Simulation summary

Calculations on orthorhombic InGa2AlAs4 (Amm2) (-2% uniaxial strain along [100]) with HSE06 yield a distance from Ga to its farthest first-shell neighbor of 2.509 angstrom and an average lateral strain of 0.468 %.